With r2SCAN, we obtain for P incorporated on the C sublattice (PC) (site 1 of 2) in hexagonal C3Hf4Sb [P6_3/mmc] (1 in 18) an a of 3.373 Å, a c lattice constant of 24.50 Å, a ⟨d_NN⟩ (dopant site, 6-fold coordination) of 2.486 Å and a relative change in volume per atom of 1.631 %.
With PBEsol, we obtain for a neutral W vacancy defect (VW) (site 1 of 4) in trigonal CN5Ta2W4 [P3m1] (48-atom cell) an electronic density of states near the Fermi level (within about 0.4 eV) of 0.317 states/eV per atom.